Crystal  Space group  System  Method  Remark  Result
molybdenum (111) substrate carrying an adsorbed layer of atomic bromine  -  1.2 nm² cell  RPBE//rev-vdW-DF2  -  adsorbate formation energy averaged over the layer, 0.8 nm⁻², with the chemical potential set by Br2(g) -2.43 eV; adsorbate formation energy averaged over the layer, 5.0 nm⁻², with the chemical potential set by Br2(g) -2.50 eV; adsorbate formation energy averaged over the layer, 5.8 nm⁻², with the chemical potential set by Br2(g) -2.49 eV; adsorbate formation energy averaged over the layer, 6.7 nm⁻², with the chemical potential set by Br2(g) -2.36 eV; adsorbate formation energy averaged over the layer, 7.5 nm⁻², with the chemical potential set by Br2(g) -2.18 eV; adsorbate formation energy averaged over the layer, 9.2 nm⁻², with the chemical potential set by Br2(g) -1.76 eV
the gas-phase dissociative ionization e⁻ + C2F5I → C2F5 + I⁺ + 2 e⁻  -  parent molecule: pentafluoroiodoethane  PBE0-D3(BJ)//ωB97X-D3(BJ)  -  thermochemical threshold at 0 K 12.50 eV
Ru(0001), with a full layer of H in fcc hollows  -  surface Ru atom (bonded to H and 12 Ru; 2.1 Å below the adsorbate-free surface's top heavy atom; one of 3 alike) beside reacted SiI4 (split into I3Si (on Ru) and I (on Ru)), coverage 0.99 per nm²  r2SCAN ΔSCF on r2SCAN+rVV10 geometries  its lab check passed, but had no case like this; other products may be lower  Ru 3d5/2 core-level binding energy relative to EF (calibrated against one experimental peak) 280.05 eV; ΔEB(Ru 3d5/2) relative to the substrate line 0.06 eV; initial-state Ru 3d5/2 chemical shift referenced to the substrate signal 0.09 eV; Ru 3d5/2 core-level shift from the substrate line (final-state part only) -0.03 eV
ZnInGaO4  R3m  V on In's site, ordered model, charge +2, no free-carrier scattering, 1e20 defects/cm³, averaged over directions  HSE06 (partly with r2SCAN force constants) + T-matrix and Boltzmann transport  the same calculation in r2SCAN missed its lab check on dopants that give free carriers; the defect's scattering is probably a little low; the change in the bonds probably reaches beyond the atoms calculated; the real, disordered material conducts heat much less well  LTC at 300 K with a 20 nm boundary MFP 4.65 W/(m K); LTC at 300 K with a 100 nm boundary MFP 7.52 W/(m K); LTC at 300 K with a 1000 nm boundary MFP 12.4 W/(m K)
OH-terminated amorphous TiO2 (4.1 OH nm⁻²)  -  reaction O-[C4H12NSi]* + Hf(NMe2)4 → O-Hf(NMe2)3* + [C4H12NSi]NMe2* (Hf(NMe2)4 = tetrakis(dimethylamido)hafnium) at a full inhibitor layer of bis(dimethylamino)dimethylsilane (bound by SiMe2(NMe2)2 + H* → SiC4H12N* + C2H7N; 2.0 per nm²), less one molecule per cell,, 1.46 nm² cell, gas at 10 Pa  transition-state theory on HSE06-D3(BJ)//r2SCAN+rVV10  not checked against measurements; from a constrained structure, not a true saddle; one patch of a glass that a learned potential made; the product can fall back, so it assumes a further step that takes 1 s; the true top may be higher; with estimated vibrations  lg(r_net / s⁻¹) per site, competing pathways excluded, T = 150 °C -8.0; lg(r_net / s⁻¹) per site, competing pathways excluded, T = 250 °C -6.2; lg(r_net / s⁻¹) per site, competing pathways excluded, T = 350 °C -8.1
4H-silicon carbide  P63mc  As at the Si position next to the C vacancy (As_{Si}–V_{C}), on the hexagonal site of Si and the quasi-cubic site of C, net spin 0 μB at charge +3 and 1 μB at charge +2  DFT-r2SCAN  the pair isn't bound at some charges; such values missed their lab check  Franck–Condon shift dFC in charge state +3, from the geometry of charge state +2 0.46 eV; Huang–Rhys factor for lattice relaxation after the charge-state change +2 → +3, evaluated in charge state +3 12; effective phonon energy ħΩ in charge state +3, along the +3/+2 configuration coordinate 32 meV; Franck–Condon shift dFC in charge state +2, from the geometry of charge state +3 0.48 eV; Huang–Rhys factor for lattice relaxation after the charge-state change +3 → +2, evaluated in charge state +2 12; effective phonon energy ħΩ in charge state +2, along the +3/+2 configuration coordinate 33 meV
gas-phase dissociation Mo(OEt) → Mo + OEt  -  -  r2SCAN-D4//ωB97X-D3(BJ)  not checked against measurements; a structure keeps a stray imaginary mode  dissociation energy at 0 K 2.90 eV
SnO2 (P42/mnm) doped on the O site at an atomic ratio H/(H + O) = 1.04% (5.7×10²⁰ cm⁻³)  -  periodic array of neutral dopants, at the undoped r2SCAN lattice, no spin-orbit coupling  DFT-r2SCAN  not checked against measurements  theoretical EC − EV of the undoped host 1.787 eV
vacuum-separated Hf0.5Zr0.5O2 (001) slab containing 6 cation planes and constructed from the tetragonal structure (space group P42/nmc)  -  indexed on a 3.6 × 3.6 × 5.2 Å cell, Hf and Zr in alternate planes, 1×2 cell, bare  r2SCAN+rVV10  not checked against measurements; it may have no barrier to the lower form; only metastable  average bond length of 2-fold coordinated surface O 2.02 Å; mean net Bader charge of surface O coordinated to 2 metal atoms -1.27 e; average bond length of 4-fold coordinated surface O 2.25 Å; mean net Bader charge of surface O coordinated to 4 metal atoms -1.33 e
β-Si3N4(0001) with 6.0 OH and 6.0 NH per nm²  -  etch step (*N)SiF3 + HF(g) + NH3(g) → *NH + NH3(g) + SiF4(g) (HF breaking the last Si-N back bond, with NH3 as the proton's relay; once the site has reacted with 2 HF), 1.50 nm² cell  HSE06-D3(BJ)//r2SCAN+rVV10 with a ωB97M-V cluster correction  not checked against measurements; a lower adsorbed state, with the proton already passed, may exist; a proton is already shared or passed in the adsorbed state; the surface is metastable, as it has a lower form  simultaneous adsorption energy of both reactant molecules (below zero when bound) -1.42 eV
Al(CH3)ClF adsorbate on Al3Ta(110), Al-terminated  -  -  rev-vdW-DF2  this method missed its lab check on binding energies  ΔG of adsorption at 200 °C and a pressure of 10 Pa, harmonic adsorbate model -0.71 eV; ΔG of adsorption at 300 °C and a pressure of 10 Pa, harmonic adsorbate model -0.44 eV; ΔG of adsorption at 400 °C and a pressure of 10 Pa, harmonic adsorbate model -0.17 eV
reaction TiCpCl3* + H* → TiCpCl2* + HCl* on Si-terminated C49-TiSi2(021) (axes a < c < b)  -  -  harmonic transition-state theory on r2SCAN+rVV10//rev-vdW-DF2  the same calculation in rev-vdW-DF2 missed its lab check on barriers; only an estimate, as no saddle converged  log10 of the forward rate constant in s⁻¹ at 200 °C, per site at unit coverages -0.1; log10 of the forward rate constant in s⁻¹ at 300 °C, per site at unit coverages 2.2; log10 of the forward rate constant in s⁻¹ at 400 °C, per site at unit coverages 3.8
Pca2_1 ZrO2:(Gd,Ce) with 6.25% Gd and 3.12% Ce on the cation sublattice and 1.56% charge-compensating V_O on the O sublattice  -  stress-free, one quasi-random Zr29Gd2CeO63 cell  DFT-HSE06  not checked against measurements  mean electronic dielectric constant 4.65
SiF3I on the Ni/Si-terminated NiSi(010) surface (b < a < c setting)  -  -  optB88-vdW//rev-vdW-DF2  the same calculation in rev-vdW-DF2 missed its lab check on binding energies  ΔG of adsorption at 200 °C and a pressure of 10 Pa, harmonic adsorbate model 0.75 eV; ΔG of adsorption at 300 °C and a pressure of 10 Pa, harmonic adsorbate model 0.98 eV; ΔG of adsorption at 400 °C and a pressure of 10 Pa, harmonic adsorbate model 1.22 eV
gaseous Si(nPr)Cl2  -  name: dichloro(propyl)silicon  ωB97X-D3(BJ)  -  net atomic charge of silicon in the Hirshfeld scheme 0.28 e; Hirshfeld charge on the propyl ligand -0.02 e; per-atom Cl Hirshfeld charge -0.13 e; Hirshfeld spin density on Si 0.69; Hirshfeld spin population on the propyl ligand 0.11; unpaired spin population on each chlorine from Hirshfeld analysis 0.10
AlN (wurtzite), In content 25% of all cation sites, adjacent basal planes filled in turn by In  -  stress-free, Al36In12N48 cell, uniform polarization reversal through the layered hexagonal structure  r2SCAN+rVV10  this method missed its lab check; real films switch at far lower fields  intrinsic coercive field for forward switching, from the steepest slope of the energy path 40.3 MV/cm; intrinsic coercive field from the maximum slope of the switching path, backward 40.4 MV/cm
subsurface interstitial N under the Ir(111) surface  -  1.7 N atoms/nm², most stable site up to 2.15 Å deep  rev-vdW-DF2  this method missed its lab check on pure metals  incorporation energy of N with μ_N = E(NH3) − 3/2 E(H2) (gas-phase molecules, negative when exothermic) 2.50 eV; E − E(N on surface) 1.94 eV
hydrogenated amorphous silicon nitride (a-SiN:H, 20 at.% H, Si44N62H26 supercell)  -  reaction Si-H + HBr → Si-Br + H2 of one molecule with one Si-H bond, at one 1.48 Å bond picked for a low transition state, with the attacked Si bonded to H at 1.48, N at 1.74, N at 1.75 and N at 1.78 Å, and the leaving H to 1 Si, with the molecule beside it, before it reacts  r2SCAN+rVV10  the glass is a bond-switching model  net Bader charge of the silicon atom under attack 2.97 e; partial charge (Bader) on the leaving H -0.66 e; Bader charge of the bromine from the molecule -0.29 e; transferred-H Bader charge 0.23 e
zinc-blende gallium phosphide  F-43m  Co at the Ga position (Co_{Ga}), in its lowest form at each charge  DFT-r2SCAN  not checked against measurements  relaxation volume ΔV_rel of the -1 charge state, Fermi energy at the valence band edge -5.3 Å³; relaxation volume ΔV_rel of the -1 charge state, Fermi energy at the conduction band edge -2.2 Å³; ∂E^f/∂ε_biax, (001) plane, tensile ε > 0, q = -1, EF = VBM 33 meV/%; slope of defect formation energy vs. tensile strain, uniaxial stress along [110], charge -1, Fermi level at the valence band edge 16 meV/%
diamond cubic silicon  -  substitutional B next to substitutional N (B_{Si}–N_{Si}), charge -1, C3v symmetry, local vibrational mode: the highest of 2, 2-fold degenerate  PBEsol at r2SCAN's lattice  -  harmonic frequency calculated in the 64-atom host supercell with one k-point 718 cm^-1
the gas-phase dissociative ionization e⁻ + CoCp(CO) → Co(CO)⁺ + Cp + 2 e⁻  -  -  B2GP-PLYP-D3(BJ)//ωB97X-D3(BJ)  not checked against measurements  thermochemical threshold at 0 K 10.73 eV
CH3CH(CH3)N adsorbate on NiSi2(111), Si-terminated  -  -  r2SCAN+rVV10//rev-vdW-DF2  the same calculation in rev-vdW-DF2 missed its lab check  formation energy relative to CH4(g), NH3(g) and H2(g) 2.71 eV
w-aluminum nitride  -  H at an interstitial site next to the N self-interstitial (H_{i}–N_{i}), charge +1, spin 1/2, about C1 symmetry, nucleus: Al with 4 N at 1.84 to 1.88 Å, 1.86 Å from the atom with the most spin  DFT-HSE06  the isotropic part lacks core polarization  a_iso(²⁷Al) -22.4 MHz; axial part b of the aluminum-27 hyperfine interaction (A∥ = A_iso + 2b) 0.49 MHz
gaseous Si2Cl6  -  name: hexachlorodisilane (HCDS)  ωB97M-V without VV10//ωB97X-D3(BJ)  not checked against measurements  isotropic static electronic polarizability 19.4 Å³
an adlayer of atomic N on Si-terminated CoSi2(111)  -  1.12 nm² cell  rev-vdW-DF2  not checked against measurements  adsorbate formation energy averaged over the layer, 0.9 nm⁻², with the chemical potential set by N2(g) 0.40 eV
gas-phase electron-impact dissociative ionization MoO2(NH2)2 + e⁻ → NH2⁺ + MoO2(NH2) + 2e⁻  -  -  r2SCAN-D4//ωB97X-D3(BJ)  not checked against measurements  thermochemical threshold at 0 K 14.83 eV
tungsten carbide (WC)  P-6m2  isolated [0001] wire in vacuum, 1.33 nm in diameter,, 38 atoms per repeat, as W19C19, 300 K, current along the wire  PBEsol + non-self-consistent spin-orbit coupling on rescaled r2SCAN geometries  not checked against measurements; partly reconstructed from the ideal cut; functionals differ widely on its moments; the k-mesh may miscount a channel  ballistic Landauer conductance at μ − EF = -0.2 eV 10.4 G₀; ballistic Landauer conductance at μ − EF = -0.1 eV 9.94 G₀; ballistic Landauer conductance at μ − EF = +0.1 eV 11.1 G₀; ballistic Landauer conductance at μ − EF = +0.2 eV 10.5 G₀
reaction Si2* → 2 Si* on Ru/Si-terminated CsCl-type RuSi(110)  -  -  harmonic transition-state theory on RPBE//rev-vdW-DF2  -  log10 of the forward rate constant in s⁻¹ at 200 °C 4.5; log10 of the forward rate constant in s⁻¹ at 300 °C 6.1; log10 of the forward rate constant in s⁻¹ at 400 °C 7.1; common logarithm of the rate constant of the back reaction in s⁻¹ per site, at 300 °C and unit coverages 8.6
zirconia (ZrO2)  P42/nmc  K at an interstitial site (K_{i})  r2SCAN with HSE06 band edges  a lower state may be missing; the carriers may be the host's own  ZPL for capture of a valence-band hole (initial charge state 0) 4.86 eV; lattice reorganization energy λ (h⁺ capture, initial q = 0) 0.45 eV; mean phonon energy ħω for hole capture at q = 0 77 meV; lower bound on the Huang–Rhys factor S for hole capture in charge state 0 5.8; classical barrier height Eb for nonradiative h⁺ capture at q = 0 10.84 eV; spectral width of the emission at T = 300 K (h⁺ capture, initial q = 0) 0.46 eV
rs-Al0.67Sc0.33N with 16.7 cation% Lu  -  stress-free, one quasi-random Al24Sc16Lu8N48 cell  r2SCAN+rVV10  this method missed its lab check  ΔE relative to wurtzite 51.9 meV per formula unit
gas-phase dissociative ionization e⁻ + ScMe3 → ScMe2 + CH3⁺ + 2 e⁻  -  -  CCSD(T)//ωB97X-D3(BJ)  not checked against measurements  thermochemical threshold at 0 K 12.84 eV
aqueous cleavage of the Si-Si bond of Si(SiH3)(PH2)(OH)-SiH3 (a cluster model of silicon with phosphorus) by water  -  3 further explicit waters, in pure water, associative path  LC-ωPBE-D3(BJ)/SMD//B3LYP-D4  this method missed its lab check  activation free energy at 25 °C (largest rise from the reactants or any earlier minimum) 121.5 kJ mol⁻¹; per-bond log10 TST rate (rate in s⁻¹) in water alone at T = 25 °C -8.5